Computed values

[r²SCAN] monoclinic ZnCdSb₂P₂ (Pm, #6), (1,1) superlattice: theoretical band gap = 0.00 eV